DFT results

The reaction O-H* + Mo(C6H6)2 → O-Mo(C6H6)(C6H6·H)* on wurtzite CoO(0001) with 5.7 bridging OH per nm² (a model of cobalt's native oxide) (1.40 nm² cell) was studied in optB88-vdW//r2SCAN+rVV10 (remark: r2SCAN+rVV10 missed its lab check on barriers; a lower path may exist; this method nearly closes the oxide's gap), where its activation barrier (from the adsorbed state) equals 1.56 eV.

The reaction N-H* + Mn(iPr-amd)2 → N-Mn(iPr-amd)* + HiPr-amd (Mn(iPr-amd)2 = bis(N,N'-diisopropylacetamidinato)manganese) on amorphous Si3N4 with surface densities of 4.3 NH2 and 4.3 NH per nm² (surface cell area 2.33 nm²) was studied in r2SCAN+rVV10 (remark: this method missed its lab check on barriers; a higher saddle may lie on the way; its edge-sharing tetrahedra may be unusually reactive; one patch of a glass that a learned potential made; the adsorbed molecule has a nearly broken bond; the slab has a lower form), where its activation barrier (from the adsorbed state) equals 0.20 eV.

Within HSE06-D3(BJ)//r2SCAN+rVV10, the reaction MoCl5 → MoCl4* + Cl* on a-HfO2 (F coverage: 6.7 nm⁻²) (surface cell area 1.19 nm²) (remark: r2SCAN+rVV10 missed its lab check on barriers; a lower path may exist; one patch of a glass that a learned potential made; the slab has a lower form) is found to have an activation barrier (from the adsorbed state) of -0.09 eV and a transition-state energy (relative to the separated reactants) of -1.97 eV.

The reaction RuCp2 → Ru(C5H5)* + C5H5* (opening one of the surface's Si-O bonds; RuCp2 = bis(cyclopentadienyl)ruthenium) on amorphous SiO2 with 4.1 Si-CH3 per nm² (1.45 nm² cell) was studied in r2SCAN+rVV10 (remark: this method missed its lab check on barriers; may include the release of crowding strain; one patch of a glass that a learned potential made; the saddle may be that of another motion; the slab may have a lower form), where its activation barrier (from the adsorbed state) equals 4.65 eV and its transition-state energy (relative to the separated reactants) equals 4.10 eV.

Within r2SCAN+rVV10, the reaction C5H14NSi* → CH2* + C4H12NSi* at a full inhibitor layer of (dimethylamino)trimethylsilane (bound by SiMe3(NMe2) → SiC5H14N* + ½ H2; 2.0 per nm²) on clean tungsten (110) surface (surface cell area 1.48 nm²) (remark: this method missed its lab check on layers' densities and losses) is found to have an activation barrier of 0.15 eV.

The reaction Mo(CO)6 → Mo(CO)5* + CO on germanium (100) surface, 2×1 dimer reconstruction, with one hydrogen atom on each dimer atom (surface cell area 1.28 nm²) was studied in optB88-vdW//r2SCAN+rVV10 (remark: r2SCAN+rVV10 missed its lab check on barriers), where its activation barrier (from the adsorbed state) equals 1.30 eV and its transition-state energy (relative to the separated reactants) equals 0.76 eV.

The reaction Si-H* + HfCl4 → Si-Cl* + HfHCl3 on Si(110) surface with each topmost Si atom capped by one hydrogen atom (surface cell area 1.25 nm²) was studied in r2SCAN+rVV10 (remark: this method missed its lab check on barriers), where its activation barrier (from the adsorbed state) equals 1.38 eV and its transition-state energy (relative to the separated reactants) equals 1.01 eV.

Within rev-vdW-DF2//r2SCAN+rVV10, the reaction C7H5O2* → C7H5O* + O* at a full inhibitor layer of benzoic acid (bound by PhCOOH → C7H5O2* + ½ H2; 5.6 per nm²) on bare TiN(100) surface (surface cell area 1.78 nm²) (remark: r2SCAN+rVV10 missed its lab check on layers' densities and losses) is found to have an activation barrier of 2.77 eV.

Within r2SCAN+rVV10, the reaction [C6H5N]H* + ZnEt2 → [C6H5N]ZnEt* + C2H6 (ZnEt2 = diethylzinc) at a full inhibitor layer of aniline (bound by aniline + OH* → C6H6N* + H2O; 4.5 per nm²), less one molecule per cell, on amorphous Al2O3 with 7.2 OH per nm² (1.11 nm² cell) (remark: not checked against measurements; an unconfirmed saddle; crowded by its periodic images; one patch of a glass that a learned potential made; the slab has a lower form) is found to have an activation barrier (from the adsorbed state) of 1.41 eV.

Within r2SCAN+rVV10, the reaction C5H7N2* + H2 → IMe + H* at a full inhibitor layer of 1,3-dimethylimidazol-2-ylidene (bound by IMe → C5H7N2* + ½ H2; 3.4 per nm²) on clean copper (111) surface (surface cell area 1.48 nm²) (remark: this method missed its lab check on layers' densities and losses; a higher saddle may lie on the way) is found to have an activation barrier (from the adsorbed state) of 0.76 eV, a transition-state energy (relative to the separated reactants) of 0.70 eV and a largest barrier from a minimum on the path itself of 0.98 eV.

The reaction WCl4* + H2 → WHCl3* + HCl on Cu2O(100) with 5.6 bridging OH per nm² (a model of copper's native oxide), carrying the product of O-H* + WCl5 → O-WCl4* + HCl (1.43 nm² cell) was studied in optB88-vdW//r2SCAN+rVV10 (remark: not checked against measurements), where its activation barrier (from the adsorbed state) equals 1.18 eV, its transition-state energy (relative to the separated reactants) equals 1.24 eV, its reaction energy (from the separated reactants to the adsorbed products) equals 0.89 eV, its reaction energy (from the separated reactants to the separated products) equals 1.33 eV and its desorption energy of the gaseous product equals 0.44 eV.

The reaction MoCl5 → MoCl4* + Cl* at a full inhibitor layer of butanethiol (bound by BuSH → C4H9S* + ½ H2; 5.4 per nm²) on clean platinum (111) surface (surface cell area 1.67 nm²) was studied in optB88-vdW//r2SCAN+rVV10 (remark: not checked against measurements; an unconfirmed saddle; includes a rearrangement of the surface; the adsorbed precursor is ionized, so this holds only at about one per cell; the inhibitors move aside, over an unknown barrier), where its activation barrier (from the adsorbed state) equals 2.74 eV.

The reaction Ge-H* + MoF6 → Ge-MoF5* + HF on Si0.5Ge0.5(100)-(2×1) with the dangling bond of each dimer atom saturated by one H (surface cell area 1.22 nm²) was studied in optB88-vdW//r2SCAN+rVV10 (remark: r2SCAN+rVV10 missed its lab check on barriers; a higher saddle may lie on the way; an electron probably moves on adsorption; one random arrangement of the alloy; the path was followed in a higher electronic state), where its activation barrier (from the adsorbed state) equals 1.52 eV.

Within optB88-vdW//r2SCAN+rVV10, the reaction Ta(NtBu)(NMe2)3 → Ta(NtBu)(NMe2)2* + NMe2* (Ta(NtBu)(NMe2)3 = (tert-butylimido)tris(dimethylamido)tantalum) at a full inhibitor layer of aniline (bound by aniline → C6H6N* + ½ H2; 2.6 per nm²), less one molecule per cell, on clean molybdenum (110) surface (surface cell area 1.54 nm²) (remark: not checked against measurements; from a constrained structure, not a true saddle; its electronic state is in doubt) is found to have an activation barrier (from the adsorbed state) of 0.67 eV.

The reaction Ru(tmm)(CO)3 → Ru(tmm)(CO)2* + CO* (Ru(tmm)(CO)3 = tricarbonyl(trimethylenemethane)ruthenium) on bare WC(0001), ending in W (0.88 nm² cell) was studied in rev-vdW-DF2//r2SCAN+rVV10 (remark: r2SCAN+rVV10 missed its lab check on barriers; a lower path may exist; the adsorbed molecule has a nearly broken bond), where its activation barrier (from the adsorbed state) equals 0.39 eV.

Within RPBE//r2SCAN+rVV10, the reaction BuSH → SH* + C4H9* (BuSH = butanethiol) on distorted cubic TaN(100), bare (surface cell area 1.54 nm²) (remark: r2SCAN+rVV10 missed its lab check on barriers; a structure isn't fully relaxed; its electronic state is in doubt; the ideal slab's distortion is peculiar to this cell) is found to have an activation barrier (from the adsorbed state) of 0.99 eV and a transition-state energy (relative to the separated reactants) of 0.99 eV.

Within HSE06-D3(BJ)//r2SCAN+rVV10, the reaction MoO2(acac)* + H2 → MoHO2* + Hacac on hydroxylated monoclinic ZrO2(-111), with 4.5 bridging OH per nm², carrying the product of O-H* + MoO2(acac)2 → O-MoO2(acac)* + Hacac (surface cell area 1.33 nm²) (remark: not checked against measurements) is found to have an activation barrier (from the adsorbed state) of 1.51 eV, a transition-state energy (relative to the separated reactants) of 1.31 eV, a reaction energy (from the separated reactants to the adsorbed products) of 0.59 eV, a reaction energy (from the separated reactants to the separated products) of 1.42 eV and a desorption energy of the gaseous product of 0.83 eV.

Within rev-vdW-DF2//r2SCAN+rVV10, the reaction Zr(NMe2)4 → C8H23N4Zr* + H* (by C-H scission; Zr(NMe2)4 = tetrakis(dimethylamido)zirconium) on disordered RuO2 layer on Ru(0001), with 3.8 OH per nm² (a model of ruthenium's native oxide) (surface cell area 1.57 nm²) (remark: r2SCAN+rVV10 missed its lab check on barriers; includes a change of the surface's moments; includes a rearrangement of the surface; its electronic state is in doubt; one patch of a glass that a learned potential made) is found to have an activation barrier (from the adsorbed state) of 1.55 eV.

The reaction Ru(EtCp)2 → C14H17Ru* + H* (by C-H scission; Ru(EtCp)2 = bis(ethylcyclopentadienyl)ruthenium) on Co(0001)-(1×1)-H with H in fcc sites (surface cell area 0.84 nm²) was studied in RPBE//r2SCAN+rVV10 (remark: r2SCAN+rVV10 missed its lab check on barriers; crowded by its periodic images), where its activation barrier (from the adsorbed state) equals 2.42 eV and its transition-state energy (relative to the separated reactants) equals 2.75 eV.

Within rev-vdW-DF2//r2SCAN+rVV10, the reaction Ru(EtCp)2 → C14H17Ru* + H* (by C-H scission; Ru(EtCp)2 = bis(ethylcyclopentadienyl)ruthenium) at a full inhibitor layer of aniline (bound by aniline → C6H6N* + ½ H2; 3.3 per nm²) on clean ruthenium (10-10) surface (surface cell area 0.92 nm²) (remark: not checked against measurements; crowded by its periodic images; its electronic state is in doubt; r2SCAN+rVV10's magnetism here may be an artefact; the inhibitors move aside, over an unknown barrier) is found to have an activation barrier (from the adsorbed state) of 2.25 eV.

Within r2SCAN+rVV10, the reaction O-H* + Mo(PhEt)2 → O-Mo(PhEt)(PhEt·H)* (Mo(PhEt)2 = bis(ethylbenzene)molybdenum) on (0001) face of 4H-SiC with a single OH on every outermost silicon (surface cell area 0.98 nm²) (remark: this method missed its lab check on barriers; a lower path may exist; an electron probably moves on adsorption; crowded by its periodic images; on the hexagonally stacked one of this polytype's two terraces) is found to have an activation barrier (from the adsorbed state) of 2.42 eV.

The reaction O-H* + MoO2Cl2 → O-MoO2Cl* + HCl on GaN(0001) with 75% of the surface Ga atoms bearing OH and 25% bearing H2O (surface cell area 1.05 nm²) was studied in r2SCAN+rVV10 (remark: this method missed its lab check on barriers; a lower path may exist; includes a rearrangement of the surface; other bonds change too; the polar slab has an unscreened field; the slab has a lower form), where its activation barrier (from the adsorbed state) equals 1.11 eV.